Calculated properties

According to HSE06 (relaxed in HSE06), O-site F in amorphous In-Zn mixed oxide ([In]:[Zn] = 1:3) (O site whose first shell was Zn (1.98, 2.03, 2.04 Å) and In (2.06 Å), electron chemical potential at the CBM, atomic chemical potentials set by ½F2 and ½O2) (remark: a learned potential made the glass; not checked against measurements; one site in one model) has a formation energy in charge state +1 of -1.51 eV.

At the PBEsol ΔSCF on r²SCAN+rVV10 geometries level, a surface Al atom (bonded to 3 O, and to C of the adsorbate; 0.3 Å above the adsorbate-free surface's top heavy atom) beside reacted AlMe2(OiPr) (split into C4H10AlO (on Al and O) and CH3 (on Al)) on bare α-Al2O3 (0001) substrate (at a coverage of 0.73/nm²) (remark: its lab check passed, but had no case like this; other products may be lower) shows an Al 2p3/2 relative binding energy (substrate line set to zero) of 0.64 eV.

According to LDA, a rutile TiO2 supercell (8 formula units) with 1 Al and 1 Ta substituting for Ti atoms (lowest-energy configuration found, (110) film under 0% biaxial strain, space group Cm, ideal rutile axes with a ≤ b, single domain at 0 K and constant strain) (remark: the same calculation in r2SCAN+rVV10 missed its lab check; for one orientation of the dopants; the cell is polar, so this may be a frozen ferroelectric's response; undoped rutile TiO2 comes out much too soft) has a smallest principal value of the zero-frequency dielectric tensor of 81.4, an intermediate principal component of the diagonalized static dielectric tensor of 92.0 and a largest principal component of the total (electronic + ionic) static dielectric tensor of 143.

According to PBEsol + Landauer transport, C_i at the fcc Cu asymmetric Σ75 (3 -4 0)/(2 -11 10) GB (52.2° misorientation) (MLFF-screened site, rank 64 out of 70 counting from the most stable, areal solute concentration 1.04 atoms/nm²) (remark: the same calculation in r2SCAN missed its lab check on pure metals' clean boundaries; may depend on the cell's size; may not be converged) has a ΔRA relative to the clean boundary of 0.064 fΩ m², a specific resistance of 0.259 fΩ m², a mean electron reflectivity of 23.3 % and a Landauer–Büttiker conductance per unit area of 0.8971 ×10¹⁵ S/m².

According to optB88-vdW//rev-vdW-DF2, O-precovered Mo(110) (8.0 O per nm²) with adsorbed BH2 (periodic surface cell of 1.12 square nanometres) (remark: the same calculation in rev-vdW-DF2 missed its lab check on clean surfaces) has a ΔE_form (ref. BH3(g) and H2(g)) of -1.61 eV and a change in adsorbate binding energy from the clean surface (positive = weakened, negative = strengthened) of 0.70 eV.

At the r²SCAN level, interstitial H in amorphous Ga2O3 (charge +1, as a hydroxyl whose O is bonded to Ga at 1.95 Å, Ga at 1.96 Å, with the next O 1.89 Å from H) (remark: a learned potential made the glass; this method's wavenumbers just missed their lab check) shows an O-H stretching mode frequency (harmonic) of 3504 cm^-1, an O–H bond length of 0.975 Å and a H Bader charge of 0.60 e.

At the HSE06 on r²SCAN geometries level, a Ga atom (bonded to 5 O; 2.56 Å from the defect) at interstitial H (charge -1; as a hydroxyl; nearest metals Ga at 2.5 Å, Ga at 2.6 Å, Ga at 2.9 Å, Ga at 3.0 Å and Zn at 3.2 Å) in amorphous In-Ga-Zn oxide (In:Ga:Zn = 1:2:1) (remark: such values missed their lab check; a learned potential made the glass; metals trap two of the electrons, and in HSE06 such forms are almost never as stable as charge +1) shows a C_Q (e²qQ/h) of ⁷¹Ga of -13.2 MHz.

At the RPBE//r²SCAN+rVV10 level, the etch step (*O)3Si(CH3) + HF(g) → (*O)3SiF + CH4(g) (HF replacing CH3) on α-cristobalite SiO2(101) with 4.9 Si-CH3 per nm² (in-plane supercell area: 1.63 nm2) (remark: not checked against measurements) shows an E_ads before reaction (negative = bound) of -0.20 eV, an overall reaction energy, separated reactants to separated products of -1.65 eV, an energy of the adsorbed product state with respect to the separated reactants of -1.60 eV and an energy of the desorbed gaseous product relative to its adsorbed state of -0.05 eV.